compound & system & method & remark & log10 of the reactive sticking probability at 300 °C, assuming no blocking by the layer \\
\hline
CH$_3$OH(ads) → CH$_2$OH(ads) + H(ads) on acetylacetonate-covered Ir(111) (1.9 ligands/nm²) & 1.61 nm² cell, acac: acetylacetonate & harmonic transition-state theory on optB88-vdW//rev-vdW-DF2 & the same calculation in rev-vdW-DF2 missed its lab check on clean surfaces' barriers; any barrier to entering the layer is left out & -2.3 \\